Calculated properties

formula, space group, system, theory, remark, calculated VBM–CBM gap [eV], measured
Zr3IrCu2Al3, "P-62m, no. 189", under 12 GPa pressure, r²SCAN, -, 0.00, -
Zr2SiGeO8, "I-4m2, no. 119", -, TPSS, -, 4.67, -
Ag2InH5, "Cmcm, no. 63", -, HSE06, -, 0.00, -
TiSn2Se6, "R-3, no. 148", -, HSE06+D3(BJ), doubtful, 0.32, -
HgCoC4N4Se4, "I-4, no. 82", (001)-plane biaxial strain: +1.6%, LDA, -, 0.67, -
Sr2TiPtO6, "P4/mbm, no. 127", -, r2SCANh, -, 1.62, -
LaAlP2O6, "R-3m, no. 166", under 15 GPa pressure, QSGW, "doubtful: the k-points may have missed a band edge, or a crossing of bands", 6.26, -
Pb5CdSeTe5, P3m1, on the lattice of Pb5ZnSeTe5, HSE06, -, 0.99, -
Sc3Ag3Te2Se4, C2/m, +3.38% shear strain between [001] and [010], PBEsol, doubtful: the gap is so narrow that the bands may be crossed or inverted, 0.14, -
rocksalt gallium(III) nitride, "Fm-3m, no. 225", -, OFR2, -, 0.60, "GaN (2H, P63mc): band gap 3.39 eV (direct)"
CoPt6Ni5, Immm, -, PBEsol+DMFT, -, 0.00, -
BaMg2Si2O7, "C2/c, no. 15", "+4.5% equibiaxial strain in (001), other strain components zero", HSE06, -, 5.81, -
Cd3SnHgSe5, "R3m, no. 160", -, r²SCAN, -, 0.00, -
ZnV2Se4, "C2/m, no. 12", "+1.5% equibiaxial strain in (001), other strain components zero", BEEF-vdW, -, 0.00, -
hexagonal delafossite ScCuO2, -, strained +1.5% in shear between [11-20] and [1-100], HSE06, -, 3.69, unstrained ScCuO2 (phase not stated): optical gap 3.3 eV
Fe4Ni5, "I4/m, no. 87", -, r²SCAN, -, 0.00, -